DFT results

crystal; space group; system; functional; remark; result
TiCrAs; P-62m; (10-10) surface plane, 22.7 Å thick; r2SCAN; doubtful; "density of states within about 0.2 eV of the Fermi level 0.597 states/eV per atom; spin polarisation near the Fermi level 27.94 %; largest spin moment on one atom 3.236 μB"
TlGeSbBr6; P312; (11-20) surface plane, 10.7 Å thick; HSE06; -; electron affinity 3.8 eV
Mg3ZnW4O16; C2; -; HSE06; -; formation energy -2.3 eV per atom
BeTlSbCl6; P3; -; rev-vdW-DF2; -; volume 28 Å³ per atom
In5Al2P7; P1; Ga substituting for In (site 3 of 5), 1 in 10; LDA; doubtful: it includes the strain energy of another functional's geometry; substitution energy -0.3 eV
TaNbCo5Ni; P4/mmm; Fe on the Co site (Fe_Co) (next to 8 Co and 4 Nb), 1-in-20 replacement; BEEF-vdW; doubtful: it includes the strain energy of another functional's geometry; substitution energy -0.1 eV
Ta5Nb2C7; R-3m; -; LDA (VWN); -; density of states within about 0.4 eV of the Fermi level 0.329 states/eV per atom
MnCoAl; P4/nmm; -; PBEsol; -; bulk modulus 206 GPa
Ga2Al5N7; C2/m; (100) surface plane, 9.1 Å thick; r2SCAN; doubtful: the cells may differ in a second way, such as a distortion that only some of them made, so their differences needn't come from the stated change; ionization potential 5.1 eV
Ti6CN3; P2_1/m; -; r²SCAN+rVV10; -; density of states within about 0.4 eV of the Fermi level 0.435 states/eV per atom
Pd2NiAu3Sn6; C2/m; (100) surface plane, 10.8 Å thick; OFR2; doubtful: it includes the strain energy of another functional's geometry; surface energy 0.9 J/m²
Mg2ZnS2Se; Cmc2_1; (110) surface plane, 6.0 Å thick; HSE06; -; theoretical band gap 4.0 eV
Si6C5Ge; C222; neutral missing Si atom (v_Si) (3-fold site), 48-atom host supercell; r2SCAN; -; "mean outward shift of the defect site's first shell of neighbours 0.006 Å; largest shift of a host atom 1.785 Å"
Cd2Hg5Te7; I-4m2; In on the Hg site (In_Hg) (site 1 of 3), 1-in-10 replacement; GAM; doubtful: it includes the strain energy of another functional's geometry; substitution energy -0.3 eV
LiGaMn2O6; R3; N on the O site (N_O) (site 1 of 2), x_N = 16.7%; LAK; doubtful; "net spin moment of the cell 5 μB; largest spin moment on one atom 2.897 μB"
LaCuIrGe2; I-4m2; (100) surface plane, 8.3 Å thick; LDA; -; work function 3.9 eV
Ge2TeS6; C2/m; -; r²SCAN+rVV10; -; formation energy -0.2 eV per atom
Cs4SrCaMg2Bi4; I-42m; -; PBEsol+D3; -; hole mass (harmonic mean over directions) 0.733 m_e
Fe2Ge; -; (110) film, about 11 Å thick, with Ru for the outermost Fe; HISS; -; net magnetic moment 1.4 μB per atom
Zr8C5N3; R-3m; S on the C site (S_C) (site 2 of 3), 1-in-10 replacement; HSE06; -; density of states within about 0.4 eV of the Fermi level 0.215 states/eV per atom
Ti3Ir2NiIn2Al; Amm2; (010) surface, 19.0 Å film; r2SCAN; -; theoretical band gap 0.0 eV
ThFe2Ge2; I4/mmm; -; r2SCAN; -; formation energy -0.3 eV per atom
VCr5; Cmmm; neutral missing Cr atom (Va_Cr) (next to 8 Cr), V-rich limit, 24-atom supercell; HSE06; doubtful: it includes the strain energy of another functional's geometry; formation energy 4.1 eV
BaBi3; Pm-3m; -; r²SCAN+rVV10; doubtful: it includes the strain energy of another functional's geometry; formation energy -0.5 eV per atom